DFT results

BEEF-vdW on rescaled rev-vdW-DF2 geometries predicts that a layer of H adatoms on Al/Ru-terminated RuAl(110) (10.5 × 10¹⁴ H atoms/cm²) (remark: the same calculation in rev-vdW-DF2 missed its lab check on pure metals) has a mean adsorption energy per adsorbed H atom w.r.t. ½ H2 in the gas phase, negative if exothermic of -0.48 eV.
ωB97M-V/SMD//B3LYP-D4 predicts that hydrolytic cleavage of the silicon–nitrogen bond of the SiCN model compound Si(CH3)2(NH2)-NHSiH3 by H2O in an aqueous medium (associative route in pure H₂O, 3 explicit waters in addition to the reactants) (remark: this method missed its lab check; no saddle was found, so a constrained structure stands in for it) has a Gibbs energy of activation Δ‡G for TS1 measured from the isolated reactants (formation of the Si-O bond, 25 °C) of 83.5 kJ mol⁻¹.
optB88-vdW on rev-vdW-DF2 geometries predicts that an ordered monolayer of the phosphonic acid C12H24F3O3P (R-PO(OH)2 → RPO3H* + ½ H2, R = 12,12,12-trifluorododecyl) on bare (111)-oriented rhodium surface (remark: this kind of calculation missed its lab check) has a packing density with the lowest energy per molecule among 3.22, 4.02 and 4.6 of 4.02 molecules/nm².
r2SCAN + T-matrix gives Te on C's site in C in Fd-3m (charge +2) (remark: not checked against measurements) a f_res,min from the phonon scattering phase shifts, sharp or broad resonance of 6.7 THz.
ωB97X-D3(BJ) predicts that the gas-phase reaction between SiH2I2 and GeH3 yielding SiH2I and GeH3I by abstraction has an activation entropy at 298 K and 1 bar relative to the separated reactants on the doublet surface of -127.4 J/(mol K) and a zero-point energy of the doublet transition state relative to the separated reactants of 2.3 kJ mol⁻¹.
r2SCAN gives Ar in an interstitial position in IrAl in Pm-3m (argon pressure of 1 bar, provided no compound is formed) (remark: not checked against measurements; the real crystal is probably full of vacancies, unlike this ideal one; the small cell strains the interstitial, raising its energy) a log10 of the argon solubility (atoms per host atom) at 100 °C of -210.6, a log10 of the argon solubility (atoms per host atom) at 400 °C of -119.6 and a log10 of the argon solubility (atoms per host atom) at 800 °C of -77.4.
HSE06 on r2SCAN geometries gives an O atom (bonded to 3 Ga at 1.86 to 1.89 Å) in amorphous In-Ga oxide (In:Ga = 1:5) (defect-free, quenched sample 4) (remark: such values missed their lab check; a learned potential made the glass) a ¹⁷O quadrupolar coupling constant C_Q of 5.78 MHz.
r2SCAN+rVV10//rev-vdW-DF2 gives the reaction Mo((CH3)3CN)2Cl2* → Mo(CH3C(CH2)(CH3)N)((CH3)3CN)Cl2* + H* on Mo(110) precovered with 3.4 C2H5 per nm² (cell cross-section 1.75 nm^2) (remark: the same calculation in rev-vdW-DF2 missed its lab check on clean surfaces' barriers) a transition-state energy relative to the gas-phase reactant of -3.98 eV and a ΔΔE_TS (covered − clean, each vs. gas phase) of 1.41 eV.